DFT results

Crystal & Space group & System & Method & Remark & Ca-43 hyperfine principal value with the smallest modulus [MHz] & ⁴³Ca hyperfine tensor eigenvalue of intermediate absolute value [MHz] & Largest-magnitude principal value of the ⁴³Ca hyperfine tensor [MHz] \\
\hline
rutile SnO2 & P42/mnm & Ca on Sn's site, charge 0, spin 1, about C2v symmetry, nucleus: Ca with 6 O at 2.17 to 2.38 Å, part of the defect, 2.38 Å from the atom with the most spin & hybrid DFT (HSE06) & the isotropic part lacks core polarization & 2.22 & 2.31 & 2.51 \\